DFT results

## tetragonal lanthanum oxyfluoride
DFT (PBE) results
total magnetic moment per atom: 0.00 μB/atom

## TaBN (space group Cmcm)
r2SCAN meta-GGA results
total magnetic moment per atom: 0.00 μB/atom